Computed values

formula & symmetry & case & functional & result \\
\hline
YbPb & P4/mmm & (100) surface, ending in half a plane of Yb over Pb & r²SCAN & Yb surface-atom displacement along the outward normal, referenced to the slab center -0.32 Å \\
CaSb$_2$F$_8$ (001) & C2/m & terminated by Sb over F & r2SCAN+rVV10 & Sb surface-atom displacement along the outward normal, referenced to the slab center -0.06 Å \\
Hf$_3$Si$_2$ (100) & P4/mbm & terminated by half a plane of Hf over Si & r²SCAN & Hf surface-atom displacement along the outward normal, referenced to the slab center -0.14 Å \\
NaErSe2 & R-3m & (10-14) surface, ending in Se over NaEr & r²SCAN & Se surface-atom displacement along the outward normal, referenced to the slab center 0.08 Å \\
C$_5$H$_{10}$CuO$_6$ (100) & P2$_1$ & terminated by H (out of CuH$_2$) over O (out of CO), H (out of HO), O (out of HO), HO, C (out of CO), O, H, CuH (out of CuH$_2$) and H & r2SCAN+rVV10 & H surface-atom displacement along the outward normal, referenced to the slab center -0.79 Å \\
columbite TiO$_2$ (110) & - & terminated by O over Ti & r²SCAN & O surface-atom displacement along the outward normal, referenced to the slab center -0.08 Å \\
Rb2PtI6 & Fm-3m & (111) surface, ending in RbI3 over Pt & r2SCAN+rVV10 & I surface-atom displacement along the outward normal, referenced to the slab center 0.01 Å; Rb surface-atom displacement along the outward normal, referenced to the slab center -0.28 Å \\
MgNbRu$_2$ (100) & P4/mmm & terminated by half a plane of Ru over MgNb & r²SCAN & Ru surface-atom displacement along the outward normal, referenced to the slab center -0.29 Å \\
SrCuO$_2$(O$_2$) & P$\bar{1}$ & (001) surface, terminated by O over O and SrO & r²SCAN & O surface-atom displacement along the outward normal, referenced to the slab center 0.16 Å \\
Bi$_2$CoMnO$_6$ (111) & C2/c & terminated by O (out of Bi$_2$O$_2$) over Bi$_2$O (out of Bi$_2$O$_2$) and O & r2SCAN+U & O surface-atom displacement along the outward normal, referenced to the slab center -0.10 Å \\
Na$_2$CoGeO$_4$ (010) & Pc & terminated by O over NaCo, O and O & r2SCAN+U & O surface-atom displacement along the outward normal, referenced to the slab center -0.07 Å \\
Ag$_2$PdIrF$_8$ (010) & P$\bar{1}$ & terminated by Ag over F & r²SCAN & Ag surface-atom displacement along the outward normal, referenced to the slab center -1.00 Å \\
Sc$_2$RuAg$_3$ (100) & P4/mmm & terminated by half a plane of RuAg$_2$ over Sc$_2$Ag & r²SCAN & Ru surface-atom displacement along the outward normal, referenced to the slab center -0.43 Å \\
Ti5N2 & C2/c & (001) surface, ending in Ti over Ti and N & r²SCAN & Ti surface-atom displacement along the outward normal, referenced to the slab center -0.49 Å \\
BaIr2O6 & P-31m & (10-11) surface, ending in 2 O over Ir & r²SCAN & O surface-atom displacement along the outward normal, referenced to the slab center 0.03 Å \\
GeV$_2$O$_6$ (001) & P$\bar{1}$ & terminated by O over V & r²SCAN & O surface-atom displacement along the outward normal, referenced to the slab center -0.01 Å \\
inverse perovskite Ba$_3$PbO (110) & - & terminated by half a plane of Ba over BaPbO & r2SCAN+rVV10 & Ba surface-atom displacement along the outward normal, referenced to the slab center -0.39 Å \\
GdMoO$_4$ (110) & I4$_1$/amd & terminated by half a plane of O over half a plane of GdMo, half a plane of O and 2 O & r2SCAN+U & O surface-atom displacement along the outward normal, referenced to the slab center 0.06 Å \\
FeB-type HfSi (001) & - & terminated by HfSi over HfSi & r²SCAN & Si surface-atom displacement along the outward normal, referenced to the slab center 0.03 Å; Hf surface-atom displacement along the outward normal, referenced to the slab center -0.16 Å \\
NiZn$_4$ (110) & I4/m & terminated by Zn over Zn and Ni & r²SCAN & Zn surface-atom displacement along the outward normal, referenced to the slab center -0.25 Å \\
YScN$_2$ (10$\bar{1}$4) & R$\bar{3}$m & terminated by YScN$_2$ over YScN$_2$ & r²SCAN & N surface-atom displacement along the outward normal, referenced to the slab center -0.09 Å; Y surface-atom displacement along the outward normal, referenced to the slab center 0.03 Å; Sc surface-atom displacement along the outward normal, referenced to the slab center -0.16 Å \\
Ti$_4$AlC$_3$ (10$\bar{1}$0) & P6$_3$/mmc & terminated by Al (out of Ti$_2$AlC$_2$) over 2 Ti (out of Ti$_4$C$_2$), 2 C (out of Ti$_2$AlC$_2$), Ti$_2$Al (out of Ti$_2$AlC$_2$), Ti$_2$C$_2$ (out of Ti$_4$C$_2$), Ti$_2$C$_2$ (out of Ti$_2$AlC$_2$) and Ti$_2$AlC$_2$ & r²SCAN & Al surface-atom displacement along the outward normal, referenced to the slab center -0.49 Å \\
Nd3CuSnS7 & P63 & (11-20) surface, ending in Nd over half a plane of Nd and 2 S & r²SCAN & Nd surface-atom displacement along the outward normal, referenced to the slab center -0.53 Å \\
K$_4$Na$_2$Si$_6$O$_{15}$ (10$\bar{1}$) & C2/c & terminated by Na over O & r²SCAN & Na surface-atom displacement along the outward normal, referenced to the slab center -1.06 Å \\
Sc$_3$AsSe$_2$ (011) & Immm & terminated by half a plane of Sc over Se, Sc and As & r²SCAN & Sc surface-atom displacement along the outward normal, referenced to the slab center -0.42 Å \\
body-centered tetragonal In (110) & - & terminated by In over In & r²SCAN & In surface-atom displacement along the outward normal, referenced to the slab center -0.09 Å \\
Te$_2$O$_5$ (001) & P2$_1$ & terminated by O over Te & r²SCAN & O surface-atom displacement along the outward normal, referenced to the slab center 0.00 Å \\
Sr$_2$Ag$_3$Au (010) & Cm & terminated by Sr$_2$Ag$_3$Au over Sr$_2$Ag$_3$Au & r²SCAN & Sr surface-atom displacement along the outward normal, referenced to the slab center -0.18 Å; Ag surface-atom displacement along the outward normal, referenced to the slab center 0.02 Å; Au surface-atom displacement along the outward normal, referenced to the slab center -0.12 Å \\
Ag$_2$MgF$_8$ (011) & P2$_1$/c & terminated by F over F (out of AgF), Ag (out of AgF), F and F & r²SCAN & F surface-atom displacement along the outward normal, referenced to the slab center -0.17 Å \\
Sr3GeO & Pnma & (100) surface, ending in 2 Sr over Ge & r2SCAN+rVV10 & Sr surface-atom displacement along the outward normal, referenced to the slab center -0.28 Å \\
Y$_2$RhSi$_3$ (10$\bar{1}$0) & P6$_3$/mmc & terminated by half a plane of Y over Y & r²SCAN & Y surface-atom displacement along the outward normal, referenced to the slab center -0.25 Å \\
CsErSiS4 & P212121 & (011) surface, ending in S (out of 3 S) over half a plane of Er, S, Si, 2 S (out of 3 S) and Cs & r2SCAN+rVV10 & S surface-atom displacement along the outward normal, referenced to the slab center -0.12 Å \\